{"formula": "WMoN2", "sg": "P-6m2", "xc": "r2SCAN", "elastic-constant Debye temperature T_D [K]": 559.8}
{"formula": "TaPd2Au", "sg": "I4/mmm", "xc": "HISS", "elastic-constant Debye temperature T_D [K]": 298.1}
{"formula": "AgNa2Cl3", "sg": "P-3m1", "xc": "PBEsol", "elastic-constant Debye temperature T_D [K]": 228.5}
{"formula": "Ca10N4SeS3", "sg": "P1", "xc": "r2SCAN", "elastic-constant Debye temperature T_D [K]": 417.7}
{"formula": "Al3Te2Se2", "sg": "C2/m", "xc": "r2SCAN", "elastic-constant Debye temperature T_D [K]": 291.1}
{"formula": "MoC", "sg": "P-6m2", "case": "on the lattice of VC", "lab value": "unstrained MoC (phase not stated): Debye temperature 620 K", "xc": "r2SCAN", "elastic-constant Debye temperature T_D [K]": 917.2}
{"formula": "NbAl6", "sg": "C2/m", "xc": "HSE06", "elastic-constant Debye temperature T_D [K]": 503.2}
{"formula": "FeCo7", "sg": "Fmmm", "xc": "MEAM (force field)", "elastic-constant Debye temperature T_D [K]": 454.3}
{"formula": "La3Pb7", "sg": "Cmmm", "xc": "r2SCAN", "elastic-constant Debye temperature T_D [K]": 170.5}
{"formula": "hcp Al", "sg": "P63/mmc", "lab value": "Al (phase not stated): Debye temperature 428 K (low temperature limit)", "xc": "LDA", "elastic-constant Debye temperature T_D [K]": 402.9}
{"formula": "WMoCo2", "sg": "P4/mmm", "xc": "r2SCAN", "elastic-constant Debye temperature T_D [K]": 457.3}
{"formula": "NiCu2", "sg": "Cmcm", "xc": "r2SCAN", "elastic-constant Debye temperature T_D [K]": 400.9}
{"formula": "CaYCu2Ga", "sg": "Imm2", "xc": "r2SCAN", "elastic-constant Debye temperature T_D [K]": 301.5}
{"formula": "NpN2", "sg": "Fm-3m", "xc": "LDA", "elastic-constant Debye temperature T_D [K]": 442.9}
{"formula": "Ti2Si2MoC5", "sg": "P3m1", "case": "P3m1-ordered, unlike-pair fraction 12%", "xc": "PET-MAD-S 1.6 (machine-learned potential)", "elastic-constant Debye temperature T_D [K]": 650.6}
{"formula": "MoIr3Ni2", "sg": "C2/m", "xc": "PBEsol", "elastic-constant Debye temperature T_D [K]": 435.4}